DFT results

Formula & Symmetry & Theory & Remark & Calculated band-gap energy (incl. SOC) [eV] \\
\hline
AuBa$_2$CuN & P2$_1$/m, monoclinic & HSE06 & - & 0.00 \\
BaHgSbF & P4/nmm & HSE06 & - & 0.00 \\
Ni2AuZn8 & C2/m & r2SCAN & - & 0.00 \\
PrGdOs2P2O2 & P4mm & r2SCAN & 4f levels left out & 0.00 \\
Fe$_5$Hf$_4$V & P4/mmm, tetragonal & r2SCAN & - & 0.00 \\
MoMnIrGe & F-43m & r2SCAN & - & 0.00 \\
Fe$_5$Hf$_3$P$_4$ & Pm, monoclinic & r2SCAN & - & 0.00 \\
Mo$_6$Te$_6$Zn & C2, monoclinic & HSE06 & - & 0.00 \\
Ni$_{13}$Pt$_2$ & P-1, triclinic & r2SCAN & - & 0.00 \\
PtSiTh & I4$_1$md, tetragonal & r2SCAN & - & 0.00 \\
La$_5$Sb$_2$Te$_2$ & Cmce, orthorhombic & r2SCAN+rVV10 & - & 0.00 \\
Ca2Au3Zn4Al & P-4m2 & r2SCAN & - & 0.00 \\
AuCoZr$_4$ & P4/mmm, tetragonal & r2SCAN & - & 0.00 \\
Cu$_2$Li$_2$Te$_4$Ti & C2/m, monoclinic & r2SCAN+rVV10 & - & 0.00 \\
OS$_2$SnY & P4/nmm, tetragonal & HSE06 & - & 0.00 \\
PdTaZn$_2$ & P4/mmm, tetragonal & r2SCAN & - & 0.00 \\
Cu$_4$Si$_3$Th & P4/mmm, tetragonal & r2SCAN & - & 0.00 \\
CoNbTe$_2$ & P2$_1$/c, monoclinic & r2SCAN+rVV10 & - & 0.00 \\
BiPd$_5$ & C2/m, monoclinic & r2SCAN & - & 0.00 \\
Zr6PtGa & Pm-3 & r2SCAN & - & 0.00 \\
Ba$_4$Hg$_3$Tl & I4/mmm, tetragonal & r2SCAN & - & 0.00 \\
Ni$_2$TaTe$_3$ & P2$_1$/m, monoclinic & HSE06 & - & 0.00 \\
Cs$_4$H$_8$K$_3$Rb & R-3m, rhombohedral & HSE06 & - & 3.40 \\
AsPt$_4$Si$_2$Sr$_2$ & I-4m2, tetragonal & r2SCAN & - & 0.00 \\